DFT results

Na₂WSe₄ (#227) was studied in DFT (PBE), where its mean atomic volume equals 29 A^3/atom.

NaBrF (I4/mmm) (at 1.5 GPa) was studied in DFT-LDA, where its mean atomic volume equals 17 A^3/atom.